Computed values

tetragonal CdZnTe₂ (P4̄m2, No. 115) by r²SCAN and r²SCAN+rVV10 => high-frequency dielectric constant ε∞ 7.69, lattice contribution to the permittivity ε_latt 2.82, n 2.77, optical birefringence 0.009, reflectivity below the band gap 0.221, optical polarizability 20.6 Å³ per formula unit
BaSO4 (Cmcm) by HSE06 hybrid DFT => high-frequency dielectric constant ε∞ 2.40, n 1.55, optical birefringence 0.051, reflectivity below the band gap 0.046, optical polarizability 7.75 Å³ per formula unit; vs experimental value: BaSO4 (baryte, Pnma): refractive index = 1.648 (at 589.3 nm, birefringent); BaSO4 (barytes, Pnma): size of the birefringence = 0.012 (at 589 nm, gamma minus alpha)
tetragonal CsZn₄P₃ (P4/mmm, No. 123) by r2SCAN meta-GGA => minimum zinc–phosphorus bond distance d_min 2.39 Å, minimum cesium–phosphorus bond distance d_min 3.72 Å
triclinic C₄H₁₄CaN₂O₇ (P1̄, No. 2), electrons by HSE06 + SOC => peak thermoelectric power factor per relaxation time at room temperature 6.4 ×10¹⁰ W/(m K² s), peak thermoelectric power factor per relaxation time at 600 K 9.3 ×10¹⁰ W/(m K² s), peak thermoelectric power factor per relaxation time at 900 K 11 ×10¹⁰ W/(m K² s)
Ca3Bi2 (P-3m1) by r²SCAN+rVV10 => first moment of the normalized calcium partial phonon density of states 149 1/cm, first moment of the normalized bismuth partial phonon density of states 68 1/cm
Ca6AlN5 (P63/mcm), electrons by r²SCAN + SOC (remark: The undoped crystal's own electrons and holes change the coefficient by 10 μV/K or more up to 10¹⁸ per cm³ at 900 K, and the second set's often at heavier doping and lower temperature too. Those values hang on the gap, and on giving electrons and holes the same relaxation time. r2SCAN usually makes a gap too narrow. HSE06 gives these bands a gap of 1.50 eV) => peak thermoelectric power factor per relaxation time at room temperature 2.5 ×10¹⁰ W/(m K² s), peak thermoelectric power factor per relaxation time at 600 K 7.1 ×10¹⁰ W/(m K² s), peak thermoelectric power factor per relaxation time at 900 K 13 ×10¹⁰ W/(m K² s)
tetragonal CaLa₂S₄ (I4̄2d, No. 122) by r2SCAN meta-GGA => volume per atom 23.6 Å^3/atom
beta-BeO by r2SCAN meta-GGA => first moment of the normalized beryllium partial phonon density of states 688 1/cm, first moment of the normalized oxygen partial phonon density of states 560 1/cm
orthorhombic CaMg₁₄NiO₁₆ (Pmmm, No. 47), for T = 300 K by r²SCAN+U => upper cut-off frequency enclosing 50% of the integrated spectral thermal conductivity κ(ω) 85 1/cm, upper cut-off frequency enclosing 90% of the integrated spectral thermal conductivity κ(ω) 249 1/cm
hexagonal ordered In₀.₂₅Ga₀.₇₅Se (P6₃mc, No. 186), for T = 300 K by r²SCAN+rVV10 => size of cubic forces relative to harmonic forces in per cent for classical thermal motion 18, percentage contribution of four-phonon processes to the scattering of heat-carrying phonons 11, Wigner coherence term as a percentage of total κL 0.00
trigonal BaCa₂As₂ (P3̄m1, No. 164), electrons by HSE06 + SOC => peak thermoelectric power factor per relaxation time at room temperature 11 ×10¹⁰ W/(m K² s), peak thermoelectric power factor per relaxation time at 600 K 28 ×10¹⁰ W/(m K² s), peak thermoelectric power factor per relaxation time at 900 K 48 ×10¹⁰ W/(m K² s)
tetragonal Ba₂Ga₇Sn (P4̄m2, No. 115) by PBEsol + SOC => superconducting gap Δ 0.033 meV, superconducting London penetration depth 46 nm, coherence length in the superconducting state 4200 nm, phonon-enhanced Sommerfeld coefficient 8.8 mJ/(K² mol of formula units), N(EF) for both spins 0.27 per eV per atom, ħω_p 5.1 eV
trigonal LaYO₂(CN₂) (P3m1, No. 156) by r2SCAN meta-GGA => Raman shift Δν̃ of the most intense peak 211 1/cm, percentage of the total Raman spectral area in the strongest line 36, Raman scattering efficiency S of the strongest mode 320 ×10⁻⁹ per cm per sr, Raman efficiency (total) 900 ×10⁻⁹ per cm per sr, orientationally averaged clamped-ion permittivity 3.90
tetragonal BiCu₂GaSe₄ (I4̄2m, No. 121) by r²SCAN and r²SCAN+rVV10 (remark: signs depend on the cell's orientation) => r41^ion 0.58 pm/V, r63^ion -0.66 pm/V
monoclinic Mg₂Sn₃O₈ (C2/m, No. 12), for T = 300 K by r2SCAN meta-GGA => wavenumber below which modes carry 50% of the heat in a polycrystal with 100 nm grains 86 1/cm, wavenumber below which modes carry 90% of the heat in a polycrystal with 100 nm grains 237 1/cm
orthorhombic LiLa₄CuO₈ (Cmmm, No. 65) by r2SCAN meta-GGA => wavenumber of the most intense infrared band 284 1/cm, intensity of the strongest infrared line 2302 km/mol, total integrated IR intensity 11296 km/mol, ωLO,max 733 1/cm